{"compound": "densified non-crystalline SiO2", "system": "reaction Si-O + H2 → Si-H + H-O of one molecule with one Si-O bond, single 1.65 Å bond picked for low TS energy, attacked Si 4-fold coordinated by O, leaving O 2-fold coordinated by Si, bond angle at that O 124°", "method": "r²SCAN on r²SCAN+rVV10 geometries", "remark": "the same calculation in r2SCAN+rVV10 missed its lab check on reaction energies; the glass is a bond-switching model", "E(product) − E(empty glass) − E(free molecule) [eV]": 0.41}
{"compound": "bare α-Al2O3(1-102)", "system": "etch step PF3(g) → F (on 1 Al) + PF2 (on 2 Al and 1 O) (PF3 breaking its P-F bond), 1.22 nm² cell", "method": "r²SCAN+rVV10", "remark": "not checked against measurements", "E_rxn (product minus isolated reactants) [eV]": -2.17}
{"compound": "reaction Hf(N(CH3)2)3(NH3)(Cp)* → Hf(HN(CH3)2)(N(CH3)2)2(NH2)(Cp)* on Hf/N-terminated HfN(100)", "method": "optB88-vdW//rev-vdW-DF2", "remark": "this method puts whole depositions too far uphill", "ΔrE for separately adsorbed species [eV]": -0.81}
{"compound": "surface reaction SiHI2_ads → SiHI_ads + I_ads on C54-type TiSi2(131) terminated by both Si and Ti atoms (axis convention a < b < c)", "method": "rev-vdW-DF2", "remark": "not checked against measurements", "ΔrE for separately adsorbed species [eV]": -0.76}
{"compound": "the reaction Mo(C6H6)2(NH3)* → Mo(C6H6)(NH3)* + C6H6* on Mo/N-terminated β-Mo2N(001)", "method": "r²SCAN+rVV10//rev-vdW-DF2", "remark": "this method puts whole depositions too far uphill; an adsorbate's ring lies on the surface, and has nearly left its metal; close to its periodic image, so may depend on the cell's size", "ΔrE for separately adsorbed species [eV]": -0.45}
{"compound": "the reaction Rh(hfac)(CO)2* + H* → Rh(CO)2* + Hhfac* on Rh(100)", "system": "Hhfac: hexafluoroacetylacetone (enol), hfac: hexafluoroacetylacetonate", "method": "optB88-vdW//rev-vdW-DF2", "remark": "this method puts whole depositions too far uphill", "ΔrE for separately adsorbed species [eV]": 0.10}
{"compound": "LaF3 surface with (0001) orientation", "system": "ligand transfer F* + SiF2Cl2 → Cl* + SiF3Cl, which hands Cl to a top La atom (originally bonded to 9 F), 1.33 nm² supercell", "method": "rev-vdW-DF2//r²SCAN+rVV10", "remark": "not checked against measurements; other bonds change too", "overall reaction energy, separated reactants to separated products [eV]": -0.61, "ΔE from separated reactants to adsorbed products, prior to desorption [eV]": -0.97, "energy of the desorbed gaseous product relative to its adsorbed state [eV]": 0.36}
{"compound": "HI* → H* + I* on C6H6-precovered Mo(110) (1.7 C6H6/nm²)", "system": "supercell area of 1.75 nm²", "method": "optB88-vdW//rev-vdW-DF2", "remark": "not checked against measurements", "ΔrE for separately adsorbed species [eV]": -2.50}
{"compound": "dissociation of adsorbed HF into F* and H* on Ru(0001) at a F precoverage of 11.8 nm⁻²", "system": "supercell area of 1.02 nm²", "method": "rev-vdW-DF2", "remark": "not checked against measurements; an adsorbed state may be short-lived", "ΔrE for separately adsorbed species [eV]": 1.11}
{"compound": "reaction SiH2I2* → SiHI2* + H* on Si-terminated IrSi(011) (axes b < a < c) precovered with 4.4 PF3 per nm²", "system": "supercell area of 1.57 nm²", "method": "RPBE//rev-vdW-DF2", "remark": "not checked against measurements; an adsorbed state may be short-lived", "ΔrE for separately adsorbed species [eV]": 1.42}
{"compound": "reaction C2H6* → 2 CH3* on Al/Cu-terminated θ-CuAl2(101)", "method": "rev-vdW-DF2", "remark": "not checked against measurements", "ΔrE for separately adsorbed species [eV]": 0.03}
{"compound": "*N2O → *NO + *N over Pt(111)", "method": "optB88-vdW//rev-vdW-DF2", "remark": "not checked against measurements", "ΔrE for separately adsorbed species [eV]": -0.93}
{"compound": "otherwise adsorbate-free GaAs(110) surface", "system": "reaction AsH3(g) + CH3* → AsH2* + CH4(g) (exchange with a surface group; the molecule's H atom bonds to the surface group's C atom, and the rest of the molecule stays on the surface) at a surface Ga atom, neighbouring As site occupied by H, cell area 1.35 nm²", "method": "HSE06-D3(BJ)//r²SCAN+rVV10", "remark": "not checked against measurements", "reaction energy ΔE, separated reactants → separated products [eV]": -1.02, "energy of the adsorbed products relative to the separated reactants, before desorption [eV]": -1.29}
{"compound": "bond scission in SiH2Br2* yielding SiHBr2* + H* on Si-terminated HfSi(210) (axes chosen so that b < c < a)", "method": "r²SCAN+rVV10//rev-vdW-DF2", "remark": "not checked against measurements", "ΔrE for separately adsorbed species [eV]": -0.12}
{"compound": "vitreous Si2N2O", "system": "reaction Si-N + H2S → Si-SH + H-N of one molecule with one Si-N bond, min. found across such bonds", "method": "rev-vdW-DF2 on r²SCAN+rVV10 geometries", "remark": "the same calculation in r2SCAN+rVV10 missed its lab check on reaction energies; a learned potential made the glass", "E(product) − E(empty glass) − E(free molecule) [eV]": -0.54}
{"compound": "reaction Ir(MeCp)(cod)* + O* → Ir(cod)* + cyclo[C(CH3)CH(O)CHCHCH]* on Ir(100)", "system": "cod: 1,5-cyclooctadiene", "method": "r²SCAN+rVV10//rev-vdW-DF2", "remark": "this method puts whole depositions too far uphill", "ΔrE for separately adsorbed species [eV]": -3.63}